We ran r2SCAN+rVV10//rev-vdW-DF2 on the reaction SiFI2* → SiFI* + I* on Si-terminated NbSi2(10-12) (remark: not checked against measurements) and found that its reaction energy (each species adsorbed separately) is -0.56 eV. We ran rev-vdW-DF2 on CH₃CH(CH₂)CH₃ ligand detachment from Rh(CH₃CH(CH₂)CH₃)(PF₃)₂* to give Rh(PF₃)₂* and CH₃CH(CH₂)CH₃* on the Al/Rh termination of RhAl(110) (remark: this method puts whole depositions too far uphill) and found that its reaction energy (each species adsorbed separately) is -0.44 eV. We ran RPBE//rev-vdW-DF2 on the reaction iPr-dad* → CH3CH(CH3)NCHCH* + CH3CH(CH3)N* on Si-terminated NiSi2(111) (iPr-dad: 1,4-diisopropyl-1,4-diazabutadiene) (remark: not checked against measurements) and found that its reaction energy (each species adsorbed separately) is 0.41 eV. We ran r2SCAN+rVV10 on the reaction [C4H9S]* + Hf(NMe2)4 → NMe2* + [C4H9S]Hf(NMe2)3 (Hf(NMe2)4 = tetrakis(dimethylamido)hafnium) at a full inhibitor layer of butanethiol (bound by BuSH + OH* → C4H9S* + H2O; 5.2 per nm²), less one molecule per cell, on OH-terminated amorphous InGaZnO₄ (6.9 OH nm⁻²) (1.16 nm² cell) (remark: not checked against measurements; one patch of a glass that a learned potential made; the slab has a lower form) and found that its reaction energy (from the separated reactants to the adsorbed products) is 0.17 eV and its reaction energy (from the separated reactants to the separated products) is 0.90 eV. We ran optB88-vdW//rev-vdW-DF2 on NH₂NH* dissociation to NHNH* + H* at the (211) surface of rhodium (remark: not checked against measurements) and found that its reaction energy (each species adsorbed separately) is -0.20 eV. When the etch step (*N)2SiF2 + HF(g) + NH3(g) → (*N)SiF3 + *NH + NH3(g) (HF breaking the Si-N back bond, with NH3 as the proton's relay; once the site has reacted with 1 HF) on Si₃N₄ (amorphous, surface F: 4.3 nm⁻², surface NH: 4.3 nm⁻²) (at the Si that starts bonded to F at 1.58, F at 1.58, N at 1.72 and N at 1.74 Å, whose 1.72 Å bond breaks, 1.16 nm² cell) is calculated with r2SCAN+rVV10 (remark: not checked against measurements; one patch of a glass that a learned potential made; one site of one small amorphous model; the surface is metastable, as it has a lower form), the reaction energy (from the separated reactants to the separated products, at the best site found) is -1.53 eV. We ran RPBE//rev-vdW-DF2 on the step in which adsorbed CHCHCHCHCHCHCCH and adsorbed O react to give adsorbed CHCHCHCHCHCHCC and adsorbed OH on Cu(111) (remark: not checked against measurements) and found that its reaction energy (each species adsorbed separately) is -0.19 eV. When the reaction RuCp2 → C10H9Ru* + H* (by C-H scission; RuCp2 = bis(cyclopentadienyl)ruthenium) at a full inhibitor layer of 3-hexyne (bound by hexyne → C6H9* + ½ H2; 3.2 per nm²) on pristine Ru(0001) (1.57 nm² cell) is calculated with rev-vdW-DF2//r2SCAN+rVV10 (remark: not checked against measurements; the inhibitors move aside, over an unknown barrier), the reaction energy (from the separated reactants to the adsorbed products) is 1.79 eV. When the reaction Al(N(CH3)2)(CH3)2* → Al(N(CH3)2)(CH3)* + CH3* on Al-terminated γ-TiAl(110) is calculated with r2SCAN+rVV10//rev-vdW-DF2 (remark: this method puts whole depositions too far uphill; the slab's lower magnetic state isn't used), the reaction energy (each species adsorbed separately) is 0.02 eV. When the reaction CNH2* → NH2* + C* on N-terminated ε-TaN(10-11) is calculated with rev-vdW-DF2 (remark: not checked against measurements), the reaction energy (each species adsorbed separately) is -0.63 eV. We ran rev-vdW-DF2 on Mo(CO)₂(NO)(a) → Mo(CO)₂(a) + NO(a) on the molybdenum (110) surface (remark: this method puts whole depositions too far uphill) and found that its reaction energy (each species adsorbed separately) is 0.04 eV. When dissociation of adsorbed C₂H₅ into CH₃CH* and H* on Al-terminated Al₃Ta(110) is calculated with r2SCAN+rVV10//rev-vdW-DF2 (remark: not checked against measurements), the reaction energy (each species adsorbed separately) is 0.66 eV.